Compound  Space group  System  Theory  Remark  Largest principal self-force constant with all other atoms frozen [eV/Å²]  Middle eigenvalue of the on-site force-constant matrix with all other atoms held fixed [eV/Å²]  on-site IFC (softest axis, other atoms fixed) [eV/Å²]
A-La2O3  -  (N(O)–Al(La)) defect complex, charge +4, at a 4-fold site of O, C1 symmetry, atom: the defect's N, with 2 O, 1 Al and 2 La as neighbours  r2SCAN  -  49.3  28.5  6.49
hafnium zirconium oxide (HfZrO4)  No. 7  (Sc(Hf)–C(O)) defect complex, polar orthorhombic phase, Hf and Zr in alternate (001) planes, charge +2, at a 3-fold site of O, C1 symmetry, atom: the defect's C, with 2 O, 1 Zr, 1 Sc and 1 Hf as neighbours  r2SCAN  -  39.8  25.3  10.4
gallium arsenide (GaAs)  -  (N(As)–Ga(As)) defect complex, charge -1, Cs symmetry, atom: the defect's N, with 4 Ga as neighbours  r2SCAN  a nearby empty level may soften the modes too much; the cell may be too small  11.2  9.82  9.43
4H-SiC  -  (Cl(C)–B(Si)) defect complex, 4H polytype, charge -1, C1 symmetry, atom: the defect's B, with 3 C as neighbours  r2SCAN  -  22.2  21.6  11.3